With PBE0-D3(BJ)/SMD//B3LYP-D4 with 12 explicit outer waters, we obtain for the half-reaction [Mn(OH)2(H2O)4]⁺(aq) + e⁻ → [Mn(OH)2(H2O)4](aq) (remark: the method's mean absolute error on like measurements is 0.19 V) a standard redox potential (vs. SHE) of 0.55 V.

Calculations on the aqueous half-reaction [MnCl(H2O)5]²⁺ + e⁻ ⇌ [MnCl(H2O)5]⁺ with PBE0-D3(BJ)/SMD//B3LYP-D4 with no outer waters and a literature proton hydration energy (remark: the same calculation in ωB97M-V/SMD missed its lab check; the method's mean absolute error on like measurements is 0.38 V) yield a standard redox potential (vs. SHE) of 1.89 V.

With PBE0-D3(BJ)/SMD//B3LYP-D4 with no outer waters and a literature proton hydration energy, we obtain for the aqueous half-reaction [Mn(H2O)6]³⁺ + e⁻ ⇌ [Mn(H2O)6]²⁺ (remark: the same calculation in ωB97M-V/SMD missed its lab check; the method's mean absolute error on like measurements is 0.38 V) a standard redox potential (vs. SHE) of 2.40 V.

Calculations on the aqueous half-reaction [Cu(C5H7NO4)(H2O)3] + e⁻ ⇌ [Cu(C5H7NO4)(H2O)]⁻ + 2 H2O (ligand, in any protonation state: L-glutamate) with ωB97M-V/C-PCM//B3LYP-D4 with no outer waters and a literature proton hydration energy (remark: the same calculation in ωB97M-V/SMD missed its lab check) yield a standard redox potential (vs. SHE) of 0.07 V.

Calculations on the aqueous-phase redox equilibrium [Au(OH)4]⁻ + 2 e⁻ + 2 H⁺ ⇌ [Au(OH)2]⁻ + 2 H2O with LC-ωPBE-D3(BJ)/SMD//B3LYP-D4 with no outer waters (remark: the same calculation in ωB97M-V/SMD missed its lab check; the method's mean absolute error on like measurements is 0.44 V) yield a standard redox potential (vs. SHE) of 1.15 V.

With ωB97M-V/C-PCM//B3LYP-D4 with no outer waters, we obtain for the aqueous half-reaction [Pt(OH)6]²⁻ + 2 H⁺ + 2 e⁻ ⇌ [Pt(OH)4]²⁻ + 2 H2O (remark: the same calculation in ωB97M-V/SMD missed its lab check) a standard redox potential (vs. SHE) of 0.80 V.

With ωB97M-V/SMD//B3LYP-D4 with 12 explicit outer waters, we obtain for the aqueous half-reaction [PtCl3(OH)3]²⁻ + 2 H⁺ + 2 e⁻ ⇌ [PtCl3(OH)]²⁻ + 2 H2O (remark: the method's mean absolute error on like measurements is 0.19 V) a standard redox potential (vs. SHE) of 1.08 V.

Calculations on the aqueous half-reaction [VO2Cl2(OH)]²⁻ + H⁺ + e⁻ ⇌ [VOCl2(OH)2]²⁻ with r2SCAN-D4/SMD//B3LYP-D4 with no outer waters (remark: the same calculation in ωB97M-V/SMD missed its lab check; the method's mean absolute error on like measurements is 0.26 V) yield a standard redox potential (vs. SHE) of 0.32 V.

Calculations on the aqueous half-reaction [Co(C3H4N2)(H2O)5]³⁺ + e⁻ ⇌ [Co(C3H4N2)(H2O)5]²⁺ (ligand, in any protonation state: pyrazole) with ωB97M-V/SMD//B3LYP-D4 with no outer waters and a literature proton hydration energy (remark: this method missed its lab check; the method's mean absolute error on like measurements is 0.49 V) yield a standard redox potential (vs. SHE) of 2.63 V.

With LC-ωPBE-D3(BJ)/SMD//B3LYP-D4 with no outer waters, we obtain for the aqueous half-reaction [SnCl(OH)3(H2O)2] + 2 H⁺ + 2 e⁻ ⇌ [SnCl(OH)(H2O)2] + 2 H2O (remark: the same calculation in ωB97M-V/SMD missed its lab check; the method's mean absolute error on like measurements is 0.44 V) a standard redox potential (vs. SHE) of 0.23 V.

Calculations on the aqueous half-reaction [MoO3F2(H2O)]²⁻ + H⁺ + e⁻ ⇌ [MoOF2(OH)3]²⁻ with r2SCAN-D4/SMD//B3LYP-D4 with 12 explicit outer waters (remark: the method's mean absolute error on like measurements is 0.30 V) yield a standard redox potential (vs. SHE) of -0.37 V.

Calculations on the aqueous half-reaction [Cu(NCS)(H2O)5]⁺ + e⁻ ⇌ [Cu(NCS)(H2O)3] + 2 H2O (ligand, in any protonation state: thiocyanate) with r2SCAN-D4/SMD//B3LYP-D4 with no outer waters and a literature proton hydration energy (remark: the same calculation in ωB97M-V/SMD missed its lab check; the method's mean absolute error on like measurements is 0.26 V) yield a standard redox potential (vs. SHE) of 0.49 V.

Calculations on the aqueous half-reaction [VOF3(H2O)2] + H⁺ + e⁻ ⇌ [VF3(OH)(H2O)2] with PBE0-D3(BJ)/SMD//B3LYP-D4 with 12 explicit outer waters (remark: the method's mean absolute error on like measurements is 0.19 V; a species often fell apart among outer waters) yield a standard redox potential (vs. SHE) of 0.79 V.

Calculations on the aqueous-phase redox equilibrium [SnCl3(OH)2(H2O)]⁻ + 2 e⁻ + 2 H⁺ ⇌ [SnCl3]⁻ + 3 H2O with r2SCAN-D4/SMD//B3LYP-D4 with 12 explicit outer waters (remark: the method's mean absolute error on like measurements is 0.30 V) yield a standard redox potential (vs. SHE) of 0.15 V.

Calculations on the aqueous half-reaction [RuO4]⁻ + H2O + H⁺ + e⁻ ⇌ [RuO3(OH)(H2O)]⁻ with LC-ωPBE-D3(BJ)/SMD//B3LYP-D4 with no outer waters (remark: the same calculation in ωB97M-V/SMD missed its lab check; the method's mean absolute error on like measurements is 0.44 V) yield a standard redox potential (vs. SHE) of 1.26 V.

Calculations on the aqueous half-reaction [Co(OH)3(H2O)3] + e⁻ ⇌ [Co(OH)3(H2O)]⁻ + 2 H2O with LC-ωPBE-D3(BJ)/SMD//B3LYP-D4 with no outer waters and a literature proton hydration energy (remark: the same calculation in ωB97M-V/SMD missed its lab check; the method's mean absolute error on like measurements is 0.44 V) yield a standard redox potential (vs. SHE) of 1.06 V.

Calculations on the aqueous half-reaction [Cu(H2O)6]²⁺ + e⁻ ⇌ [Cu(H2O)4]⁺ + 2 H2O with r2SCAN-D4/SMD//B3LYP-D4 with no outer waters and a literature proton hydration energy (remark: the same calculation in ωB97M-V/SMD missed its lab check; the method's mean absolute error on like measurements is 0.26 V) yield a standard redox potential (vs. SHE) of 0.31 V.